r2SCAN predicts that body-centered cubic Mo(100) with one adsorbed N atom in each surface cell (159 Å² surface cell) (remark: the bare face reconstructs in this cell) has a mean Mo–N bond distance across the interface between added atoms and substrate of 2.16 Å.